Calculated properties

binary-encounter-Bethe (BEB) theory on Hartree-Fock orbitals with an ωB97M-V threshold gives gaseous BF3 (name: boron trifluoride) (remark: not checked against measurements; its ionization threshold is unsure) an electron-impact ionisation rate coefficient for Maxwellian electrons at kT = 2 eV of 3.1e-18 m³/s, an electron-impact ionisation rate coefficient for Maxwellian electrons at kT = 3 eV of 7.6e-17 m³/s, an electron-impact ionisation rate coefficient for Maxwellian electrons at kT = 5 eV of 1.2e-15 m³/s and an electron-impact ionisation rate coefficient for Maxwellian electrons at kT = 10 eV of 1.3e-14 m³/s.

binary-encounter-Bethe (BEB) theory on Hartree-Fock orbitals with an ωB97M-V threshold gives gaseous WO(OH) (name: hydroxooxotungsten) (remark: not checked against measurements; Hartree-Fock's electronic state may differ from DFT's) an electron-impact ionisation rate coefficient for Maxwellian electrons at kT = 2 eV of 2.4e-16 m³/s, an electron-impact ionisation rate coefficient for Maxwellian electrons at kT = 3 eV of 1.7e-15 m³/s, an electron-impact ionisation rate coefficient for Maxwellian electrons at kT = 5 eV of 1.1e-14 m³/s and an electron-impact ionisation rate coefficient for Maxwellian electrons at kT = 10 eV of 5.3e-14 m³/s.

binary-encounter-Bethe (BEB) theory on Hartree-Fock orbitals with an ωB97M-V threshold predicts that gaseous Cu(PH3) (name: (phosphine)copper) (remark: not checked against measurements; Hartree-Fock's electronic state may differ from DFT's) has an electron-impact ionisation rate coefficient for Maxwellian electrons at kT = 2 eV of 2.1e-15 m³/s, an electron-impact ionisation rate coefficient for Maxwellian electrons at kT = 3 eV of 7.5e-15 m³/s, an electron-impact ionisation rate coefficient for Maxwellian electrons at kT = 5 eV of 2.5e-14 m³/s and an electron-impact ionisation rate coefficient for Maxwellian electrons at kT = 10 eV of 7.8e-14 m³/s.

binary-encounter-Bethe (BEB) theory on Hartree-Fock orbitals with an ωB97M-V threshold predicts that gaseous GeCl2(C2H4) (name: dichloro(ethylene)germanium) (remark: not checked against measurements) has an electron-impact ionisation rate coefficient for Maxwellian electrons at kT = 2 eV of 3.7e-16 m³/s, an electron-impact ionisation rate coefficient for Maxwellian electrons at kT = 3 eV of 3.1e-15 m³/s, an electron-impact ionisation rate coefficient for Maxwellian electrons at kT = 5 eV of 2.1e-14 m³/s and an electron-impact ionisation rate coefficient for Maxwellian electrons at kT = 10 eV of 1.1e-13 m³/s.

binary-encounter-Bethe (BEB) theory on Hartree-Fock orbitals with an ωB97M-V threshold gives gaseous MoF3Cl2 (name: dichlorotrifluoromolybdenum) (remark: not checked against measurements; its ionization threshold is unsure; Hartree-Fock's electronic state may differ from DFT's) an electron-impact ionisation rate coefficient for Maxwellian electrons at kT = 2 eV of 1.5e-16 m³/s, an electron-impact ionisation rate coefficient for Maxwellian electrons at kT = 3 eV of 1.4e-15 m³/s, an electron-impact ionisation rate coefficient for Maxwellian electrons at kT = 5 eV of 1.1e-14 m³/s and an electron-impact ionisation rate coefficient for Maxwellian electrons at kT = 10 eV of 6.5e-14 m³/s.

binary-encounter-Bethe (BEB) theory on Hartree-Fock orbitals with an ωB97M-V threshold predicts that gaseous Y(iPr-fmd) (name: (N,N'-diisopropylformamidinato)yttrium) (remark: not checked against measurements; Hartree-Fock's electronic state may differ from DFT's) has an electron-impact ionisation rate coefficient for Maxwellian electrons at kT = 2 eV of 7.7e-15 m³/s, an electron-impact ionisation rate coefficient for Maxwellian electrons at kT = 3 eV of 2.5e-14 m³/s, an electron-impact ionisation rate coefficient for Maxwellian electrons at kT = 5 eV of 7.8e-14 m³/s and an electron-impact ionisation rate coefficient for Maxwellian electrons at kT = 10 eV of 2.5e-13 m³/s.

binary-encounter-Bethe (BEB) theory on Hartree-Fock orbitals with an ωB97M-V threshold gives gaseous MnI(CO)2 (name: dicarbonyliodomanganese) (remark: not checked against measurements; Hartree-Fock's electronic state may differ from DFT's) an electron-impact ionisation rate coefficient for Maxwellian electrons at kT = 2 eV of 7.9e-16 m³/s, an electron-impact ionisation rate coefficient for Maxwellian electrons at kT = 3 eV of 4.8e-15 m³/s, an electron-impact ionisation rate coefficient for Maxwellian electrons at kT = 5 eV of 2.5e-14 m³/s and an electron-impact ionisation rate coefficient for Maxwellian electrons at kT = 10 eV of 1.1e-13 m³/s.

binary-encounter-Bethe (BEB) theory on Hartree-Fock orbitals with an ωB97M-V threshold predicts that gaseous WCl3Br (name: bromotrichlorotungsten) (remark: not checked against measurements; Hartree-Fock's electronic state may differ from DFT's) has an electron-impact ionisation rate coefficient for Maxwellian electrons at kT = 2 eV of 4.5e-16 m³/s, an electron-impact ionisation rate coefficient for Maxwellian electrons at kT = 3 eV of 3.4e-15 m³/s, an electron-impact ionisation rate coefficient for Maxwellian electrons at kT = 5 eV of 2.3e-14 m³/s and an electron-impact ionisation rate coefficient for Maxwellian electrons at kT = 10 eV of 1.2e-13 m³/s.